First-principles data

Formula & Theory & d_min(adatom–Ag) at the lowest-energy adsorption site [Å] & Vertical adatom height in the most favourable adsorption site, referenced to the clean surface's outermost atom [Å] & Bader charge at the most stable site [e] & Adatom local spin magnetic moment, magnitude, by Hirshfeld analysis at the energetically most favourable site [μB] & hcp-hollow energy minus fcc-hollow energy [eV] \\
\hline
lone Sn ad-atom on Ag(111) & r2SCAN+rVV10 & 2.74 & 2.13 & 0.33 & 0.00 & 0.046 \\